## rocksalt magnesia, Mg-site Ge, charge +1, spin 1/2, about Oh symmetry, nucleus: Mg with 6 O at 2.07 to 2.15 Å, 4.24 Å from the atom with the most spin, mean of 6 alike
HSE06 results
remark: this charge is never the stable one; the isotropic part lacks core polarization
A_iso(²⁵Mg): -4.33 MHz
²⁵Mg axial hyperfine parameter b (A∥ = a + 2b): -0.34 MHz